When Ag3ZnIn [P213] (wavelength: 633, thickness: 10) is calculated with PBEsol, from the optical spectrum, the Drude plasma frequency is 3.67 eV.